a Cu₂ZnGeTeS₃(010) slab (Cm) (S-terminated, with Cu beneath, from the bulk band edges) was studied in HSE, where its ionization energy equals 5.8 eV. Within HSE, a perovskite TlCrO₃(010) slab (TlO-terminated, with O beneath, from the bulk band edges) is found to have an electron affinity (EA) of 3.9 eV.